* aluminum nitride (P63mc, hexagonal), interstitial gallium diffusion, wurtzite, q = +3: HSE06 hybrid DFT migration barrier in the (0 0 1) plane 1.45 eV
* anatase titanium dioxide, fluorine-nitrogen pair (FO–NO): HSE06 hybrid DFT Eb (EF at the CBM, positive if bound) 0.12 eV, Eb (neutral defects, positive if bound) 2.08 eV
* lead telluride (Cmcm, orthorhombic): r²SCAN+rVV10 exfoliation energy per unit area 25.7 meV/Å^2, exfoliation energy per atom 137 meV per atom, monolayer ionization energy 4.67 eV, monolayer electron affinity 3.16 eV
* Sc-Ta-Ru compound Sc2TaRu3 (Cmmm, orthorhombic), (130) surface, top layer a half-occupied layer of Ru, then Sc2Ta: r2SCAN meta-GGA surface energy 2.48 J/m²
* barium disulfide (C2/c, monoclinic), bromine at the sulfur position (BrS): HSE06 hybrid DFT (+1/0) donor level above the valence band 1.68 eV, donor ionization energy (+1/0) 1.03 eV, acceptor ionization energy (0/−1) 1.73 eV, (0/−1) acceptor level below the conduction band 0.97 eV
* Ba2FeO4 (P21/c), (011) surface, ending in O over BaO2: r²SCAN+U filled surface-state level above Ev 0.40 eV, scalar surface stress ½ Tr f (positive if tensile) 0.0 N/m
* Li2Pt(IO3)6 (P3): r2SCAN meta-GGA dNN(I–O) 1.79 Å, dNN(Pt–O) 2.00 Å, dNN(Li–O) 2.11 Å
* BiNiO5As (P-1, triclinic), (12-1) surface, top layer O (out of 3 O), then Ni, BiO, As, O, 2 O (out of 3 O) and 3 O, from the bulk band edges: r²SCAN+U VBM depth below vacuum 6.17 eV
* La3GaO6 (lanthanum gallium oxide) (Cmc21, orthorhombic), interstitial oxygen (O_i): r²SCAN with HSE06 band edges (remark: further charges may be stable) number of unpaired electrons in the +2 charge state 0.00, number of unpaired electrons in the +1 charge state 1, number of unpaired electrons in the 0 charge state 0.00, number of unpaired electrons in the -2 charge state 0.00
* wurtz-kesterite ZnAg2SiS4, zinc-on-silicon antisite (ZnSi): HSE06 hybrid DFT (+1/0) donor level above the valence band 0.19 eV, donor ionization energy (+1/0) 2.76 eV, acceptor ionization energy (0/−1) 0.91 eV, (0/−1) acceptor level below the conduction band 2.04 eV, (−1/−2) double acceptor level above the valence band 1.05 eV, (−1/−2) double acceptor level below the conduction band 1.90 eV
* Bi3InS6 (bismuth indium sulfide) (Cmc21, orthorhombic), (130) surface, top layer S, then BiS: r²SCAN+rVV10 surface energy 0.45 J/m²
* Sn0.619Si0.381O2 (P42/mnm, tetragonal), substitutionally disordered alloy: r2SCAN meta-GGA energy of mixing 114.7 meV per atom, ΔH_mix/[x(1 − x)] 1.459 eV per shared site, ρ_calc 6.19 g cm⁻³, unit-cell volume increase over the Vegard value 0.9 %